[DFT (PBEsol)] ordered InP₀.₅Sb₀.₅ [P4̄m2, no. 115] (remark: without LO-TO splitting): top optical phonon = 213 cm⁻¹